Calculated properties

Task: estimate the detailed balance with unit sticking on rev-vdW-DF2 result for CH3C(CH3)C(CH3)CH3 adsorbed on Al/Ru-terminated RuAl(110) (remark: this method missed its lab check on binding energies).
Answer: base-10 logarithm of the desorption rate constant in s⁻¹ at 200 °C 6.5, base-10 logarithm of the desorption rate constant in s⁻¹ at 300 °C 8.7 and base-10 logarithm of the desorption rate constant in s⁻¹ at 400 °C 10.2

Q: What does DD-RSH-CAM give for potassium replacing yttrium (K_Y) in Al₃N₄Y (Cm) (alloy with ordered site occupancies)?
A: The ZPL of the conduction-band-to-defect transition (initial charge state 0) is 2.30 eV, the E_rel (e⁻ capture at q = 0) is 0.88 eV, the average phonon energy for electron capture in charge state 0 is 61 meV, the S (Huang–Rhys, lower bound) for e⁻ capture at q = 0 is 14.5, the classical activation energy for non-radiative electron capture by a centre of charge 0 is 0.57 eV and the free-to-bound emission peak (radiative electron capture, initial q = 0) is 1.41 eV.

Task: estimate the DD-r²SCAN result for iron replacing aluminum (Fe_Al) in rhombohedral perovskite AlLaO₃ (N↑ − N↓ equivalent to 3 μB at q = +2 and 2 μB at q = +1) (remark: the spin is unsure; a lower electronic state was found; such barriers missed their lab check, and real ones can be far lower).
Answer: classical hole capture barrier at charge +1 from the configuration coordinate diagram 0.12 eV and Marcus activation energy for hole capture by the defect in charge state +1 0.10 eV

Task: estimate the harmonic transition-state theory on r²SCAN+rVV10//rev-vdW-DF2 result for the elementary step CNH* + * → NH* + C* on Pt(111) (remark: the same calculation in rev-vdW-DF2 missed its lab check on barriers; the saddle has no imaginary mode on a rigid slab; a much lower path may exist).
Answer: decadic logarithm of the forward rate coefficient in s⁻¹ at 200 °C -5.8, decadic logarithm of the forward rate coefficient in s⁻¹ at 300 °C -2.8, decadic logarithm of the forward rate coefficient in s⁻¹ at 400 °C -0.7 and log10(k_rev/s⁻¹) at 300 °C, per site at unit coverages -3.4

Q: What does rev-vdW-DF2 give for the surface reaction cyclo[CH(O)CHCH₂CH₂CHCH](ads) → chd(ads) + O(ads) on Rh(100) (chd: 1,3-cyclohexadiene)?
A: The breaking O-C bond distance at the TS is 2.03 Å, the magnitude of the imaginary vibrational wavenumber at the saddle point, slab kept rigid is 387 cm⁻¹, the total net Bader charge of the adsorbed species in the TS geometry is -0.64 e and the zero-point vibrational energy correction to the forward reaction barrier is -0.08 eV.

Task: estimate the PBEsol on HSE06 geometries result for technetium replacing aluminum (Tc_Al) in wurtzite AlN (charge +1, spin 1/2, about Cs symmetry, nucleus: Al with 4 N at 1.87 to 1.92 Å, 2.97 Å from the atom with the most spin, mean of 2 alike) (remark: the isotropic part lacks core polarization).
Answer: isotropic component of the aluminum-27 hyperfine interaction 8.24 MHz and b(²⁷Al) = (A_∥ − A_iso)/2 0.96 MHz

Task: estimate the r2SCAN meta-GGA result for an In atom (neighbours O at 2.04, 2.11, 2.16, 2.16, 2.25 and 2.36 Å; nearest metal In at 3.29 Å; 2.29 Å from the defect) at interstitial H (charge +1; as a hydroxyl; nearest metals In at 2.3 Å, In at 2.5 Å, In at 2.8 Å, In at 2.8 Å and In at 2.8 Å) in amorphous indium-gallium oxide (2:1 In:Ga) (remark: such values missed their lab check, which had only other elements; a learned potential made the glass; the sign means little, as η is near 1).
Answer: indium-115 quadrupolar coupling C_Q 294 MHz and EFG tensor asymmetry 0.89

Q: What does LAK on r²SCAN geometries give for an O atom (bonded to 1 Ga and 2 Zn at 1.84 to 1.86 Å) in amorphous Ga-Zn oxide (Ga:Zn = 1:2) (defect-free, quenched sample 6) (remark: such values missed their lab check; a learned potential made the glass)?
A: The ¹⁷O QCC (C_Q) is 3.08 MHz.

Q: What does PBEsol on rescaled r²SCAN geometries give for the In-Ni pair (In on Ag's site and Ni on Ag's site) in Ag (Fm-3m) (108-site supercell, 5.03 Å apart, on lattice sites 5.03 Å apart, sharing 2 host neighbours) (remark: the same calculation in r2SCAN missed its lab check on indium's pairs in Cu and Ag; may not be converged with the k-mesh)?
A: The binding energy (positive for attraction) is 0.002 eV.

Q: What does HSE06 hybrid DFT give for tin replacing gallium complexed with lithium replacing gallium (Sn_Ga–Li_Ga) in monoclinic Ga₂O₃ (charge +1, spin 1, on the Ga site with 4 O at a mean 1.84 Å and the Ga site with 6 O at a mean 2.00 Å, about Cs symmetry, nucleus: Ga with 6 O at 1.93 to 2.07 Å, 2.01 Å from the atom with the most spin, mean of 2 alike) (remark: the isotropic part lacks core polarization)?
A: The isotropic hyperfine parameter a(⁶⁹Ga) is -29.0 MHz and the anisotropic part (A∥ − a_iso)/2 of the ⁶⁹Ga hyperfine interaction is -0.30 MHz.

Q: What does r²SCAN+rVV10 give for the etch step (*O)SiF3 + Cl(g) → *O• + SiClF3(g) (Cl• breaking the last Si-O back bond, from the Si side; once the site has reacted with 2 HF) on α-cristobalite SiO2(101) with 4.9 F per nm² (1.63 nm² cell)?
A: The Si-Cl separation at the saddle point (bond formed in the reaction) is 2.07 Å, the r(Si-O) at the TS, bond broken is 2.04 Å and the lower limit of the imaginary vibrational frequency at the transition state is 257 cm⁻¹.

Task: estimate the r²SCAN on r²SCAN+rVV10 geometries result for a C atom (bonded to H and 2 O) of intact adsorbed HCOOH on HfO₂(001) (monoclinic, fluorinated, bridging F: 7.6 nm⁻²) (areal coverage of 0.95 per square nanometer) (remark: one of several forms of this termination; the surface is metastable, as it has a lower form).
Answer: ground-state Bader charge of C 1.68 e